HSE06 gives Mg_Si in C54-TiSi2 (1 in 24) a density of states within about 0.4 eV of the Fermi energy of 0.317 states/eV per atom.

MS1 predicts that neutral Nb_i in tetragonal NbCa6O8 [#139] (30-atom cell) has a density of states within about 0.4 eV of the Fermi energy of 0.308 states/eV per atom.

r²SCAN-L gives tetragonal In4PtPdZr2 [#123] a density of states within about 0.4 eV of the Fermi energy of 0.457 states/eV per atom.

PBEsol predicts that neutral V_Au (site 3 of 3) in monoclinic Sn3Au [#5] (32-atom cell) has a density of states within about 0.4 eV of the Fermi energy of 0.451 states/eV per atom.

AM05 predicts that hexagonal Zn6La2Ge3 [#189] has a density of states within about 0.4 eV of the Fermi energy of 0.186 states/eV per atom.

PBEsol gives neutral V_P in tetragonal FeRuCaP2 [#119] (25-atom cell) a density of states within about 0.4 eV of the Fermi energy of 0.615 states/eV per atom, a spin polarization around the Fermi energy of -14.52 %, a total spin moment ms of the cell of 2.207 μ_B and a maximum local spin moment of 1.064 μ_B.

r²SCAN gives Sn_Al (site 3 of 3) in orthorhombic Al4Au3MgCa2 [#21] (1 in 12) a density of states within about 0.4 eV of the Fermi energy of 0.466 states/eV per atom.

LDA predicts that rhombohedral Ni5Pd2 [#166] has a density of states within about 0.4 eV of the Fermi energy of 1.600 states/eV per atom, a spin polarization around the Fermi energy of -55.03 % and a maximum local spin moment of 0.677 μ_B.

SCAN+rVV10 predicts that cubic Sn6GaBa2 [#225] has a density of states within about 0.4 eV of the Fermi energy of 0.478 states/eV per atom.

PBEsol predicts that Au substituting for Rh (site 2 of 3) in Ca2RuRh3Si4 [P-4m2] (1 in 12) has a density of states within about 0.4 eV of the Fermi energy of 0.404 states/eV per atom.

HISS predicts that neutral Sn_Ge (next to 1 Si and 3 Sn) in monoclinic SnSi2Ge3 [#4] (24-atom cell) has a density of states within about 0.4 eV of the Fermi energy of 0.051 states/eV per atom.

PBEsol gives hexagonal InPtU [#189] a density of states within about 0.4 eV of the Fermi energy of 2.126 states/eV per atom, a spin polarization around the Fermi energy of 74.24 % and a maximum local spin moment of 1.926 μ_B.

mBEEF predicts that neutral V_Ni in tetragonal Ni2Nb [#139] (27-atom cell) has a density of states within about 0.4 eV of the Fermi energy of 0.599 states/eV per atom.

PBEsol predicts that tetragonal BiSn5In2Ni4 [#111] has a density of states within about 0.4 eV of the Fermi energy of 0.425 states/eV per atom, a GH of 34.87 GPa, a Young's modulus (Voigt–Reuss–Hill average) of 92.81 GPa, an ω_max(Γ) of the simulation cell of 183.4 cm-1, an enthalpy of mixing ΔH_mix from the P42/mcm end members Ni2InSn3 and Ni2InBi3 of 19.58 meV/atom and a ν_VRH of 0.331.

HSE12 gives neutral P_As (site 2 of 3) in orthorhombic Nb3As2P [#44] (36-atom cell) a density of states within about 0.4 eV of the Fermi energy of 0.151 states/eV per atom.

revTPSS predicts that monoclinic V3Ti5C4 [#8] has a density of states within about 0.4 eV of the Fermi energy of 0.735 states/eV per atom.

PBEsol predicts that neutral Vac_Ga in cubic GaPtV6 [#200] (32-atom cell) has a density of states within about 0.4 eV of the Fermi energy of 1.261 states/eV per atom.

HISS gives Zn_Ga in hexagonal Ga2Rh3Ca [#191] (1 in 12) a density of states within about 0.4 eV of the Fermi energy of 0.350 states/eV per atom.

optB88-vdW predicts that Nb_Ru in orthorhombic RuB2 (1 in 8) has a density of states within about 0.4 eV of the Fermi energy of 0.215 states/eV per atom.

r²SCAN predicts that neutral H_i in trigonal RhZr6Sb2 [#157] (27-atom cell) has a density of states within about 0.4 eV of the Fermi energy of 0.694 states/eV per atom.

BLYP predicts that rhombohedral Al3PtNb2 [#166] has a density of states within about 0.4 eV of the Fermi energy of 0.528 states/eV per atom.

PBEsol predicts that C substituting for N (site 1 of 6) in Ga2B5N6P [R3m] (4.17% C) has a density of states within about 0.4 eV of the Fermi energy of 0.019 states/eV per atom.

HISS gives Rh3NiZn4 [P4/mmm] a density of states within about 0.4 eV of the Fermi energy of 0.300 states/eV per atom, a GH of 85.72 GPa, a Young's modulus (Voigt–Reuss–Hill average) of 222.6 GPa, an elastic stiffness constant C11 of 260.3 GPa, an elastic stiffness constant C12 of 145.8 GPa and an elastic stiffness constant C13 of 144.4 GPa.

HSE06 predicts that Cd_Al in tetragonal ordered ZrIn0.5Al0.5 [#139] (1 in 8) has a density of states within about 0.4 eV of the Fermi energy of 0.532 states/eV per atom.